DFT results

compound; space group; theory; remark; formation energy [eV/atom]
Hf₃ZrS₃Se₅; Cm, no. 8; r2SCAN; doubtful: it includes the strain energy of another functional's geometry; -1.66